Computed values

## ZrCdAg₂S₄ (I4̄2m), under biaxial strain of -1.5% in the (100) plane
HSE06 results
calculated band gap: 2.30 eV

## C2N2 (Pbca), at 4 GPa
MACE-MPA-0+D3(BJ) (machine-learned potential) results
remark: doubtful: it relaxed to a cell whose proportions differ from the given one's by over 8%
volume: 13.1 Å³ per atom

## CdSnSe₂ (Pmmn), at the lattice parameters of SnZnSe₂
LDA results
density of states within about 0.2 eV of the Fermi level: 0.039 states/eV per atom

## HfTaIr4Zn2 (P4/mmm)
HSE06 results
density of states within about 0.2 eV of the Fermi level: 0.215 states/eV per atom

## HfCoZn (Cmcm)
PBEsol results
remark: without LO-TO splitting
top optical phonon: 270 cm⁻¹

## antiperovskite SnSr₃O (Pm3̄m), -0.8% axial strain in the [001] direction
PBEsol+D3 results
lowest optical phonon at the zone centre (negative if imaginary): 87.49 cm⁻¹

## ZnCaBr₂ (R3̄m), at the lattice parameters of CaHgBr₂
HSE06 results
calculated band gap: 3.06 eV

## double perovskite La₂MgGeO₆
r2SCAN+D3(BJ) results
volume: 11.6 Å³ per atom

## Cd₂MgC₃N₆ (C2/m)
HSE06 results
calculated band gap: 3.54 eV

## Ga₃NiCo₂ (P4/mmm)
r2SCAN+rVV10 results
calculated band gap: 0.00 eV

## Cu₂SrTe₂ (Fmmm)
HSE06 results
lattice constant a: 4.176 Å
lattice constant c: 14.19 Å
density: 6.309 g/cm³
mean distance to the nearest neighbour: 2.841 Å
mean distance from Cu to its 8 nearest neighbours: 2.815 Å

## In3AlPSb3 (Amm2)
r2SCAN results
volume: 31.2 Å³ per atom

## Li2HgI4 (I-42m), at 0.5 GPa
r2SCAN results
volume: 35.9 Å³ per atom

## Cs2WOCl5 (I4mm)
HSEsol results
volume: 28.8 Å³ per atom

## Zn₂Cd₄SeS₃Te₂ (C2), ε_biax = -4.5% in the (001) plane, all other strains zero
HLE17 results
calculated band gap: 1.66 eV

## SnVS₃Se (P3m1), at the lattice parameters of VPtS₃Se
r2SCAN+D3(BJ) results
net moment: 0.17 μB per atom

## WZnBa₂S₆ (Fm3̄m)
PET-MAD-S 1.6 (machine-learned potential) results
lowest optical phonon at the zone centre (negative if imaginary): -64.27 cm⁻¹

## Y2HfTiN2O4 (C2)
HSE06 results
hole mass (harmonic mean over directions): 1.096 m_e

## tetragonal VLaO₄ (I4₁/amd), +2% axial strain in the [001] direction
PET-OMAD-S+D3(BJ) (machine-learned potential) results
mean lattice thermal conductivity at 300 K: 2.995 W/(m K)
lattice thermal conductivity across the c axis at 300 K: 2.496 W/(m K)
lattice thermal conductivity along the c axis at 300 K: 3.995 W/(m K)
mean lattice thermal conductivity at 300 K with a single isotope of each element: 2.998 W/(m K)

## Al₄W₂La (I4/mmm)
WC results
volume: 17.8 Å³ per atom

## Cr₇Mo (I4/mmm), under biaxial strain of +1% in the (001) plane
SCAN+rVV10 results
calculated band gap: 0.00 eV

## In₂AuSrGe (I4mm), +1% uniaxial deformation along [110], cell otherwise fixed
r2SCAN+SOC results
calculated band gap: 0.00 eV

## ordered Sr₀.₈Ca₀.₂S (I4/mmm)
r2SCANh results
volume: 26.7 Å³ per atom

## Zr2AgGa (P4/mmm)
PET-MAD-S 1.6 (machine-learned potential) results
elastic constant C44: 66.26 GPa
Poisson's ratio (Hill average): 0.354
longitudinal speed of sound in a polycrystal: 4.288 km/s
transverse speed of sound in a polycrystal: 2.036 km/s
elastic Debye temperature: 254.9 K